At the r²SCAN level, the (001) surface of BaV2O6 [C222] (remark: may be polar) shows a surface energy of 1.7 J/m².
According to r2SCAN+rVV10, the (11$\bar{2}$0) Ag$_3$BiSe$_3$ surface [R3c, rhombohedral] has a surface energy of 0.4 J/m².
According to r²SCAN, the (112) surface of MgAu5Ga [P4/mmm] has a work function of 4.8 eV.
At the r²SCAN level, the (100) antiperovskite CNi$_3$Zn surface (spin polarisation off) shows a surface energy of 1.7 J/m².
According to r²SCAN, double perovskite Gd$_2$IrMgO$_6$ has a density of 8.91 g/cm³, an energy above competing phases of 13 meV/atom and a cohesive energy of 6.13 eV/atom.
According to r2SCAN+rVV10, MnO$_8$Sn$_2$Sr$_2$ [C2/m, monoclinic] has a net magnetic moment of 0.0 μB per atom.
At the r2SCAN+rVV10 level, InO$_6$Y$_3$ [Ia$\bar{3}$, cubic] shows a formation energy of -3.4 eV per atom.
At the r²SCAN level, Ge$_2$PtSr [Immm, orthorhombic] shows a net magnetic moment of 0.0 μB per atom.